DFT results

r2SCAN predicts that rhombohedral BiMgZnInO$_6$ (R3, no. 146) has an energy relative to competing phases of 14 meV per atom.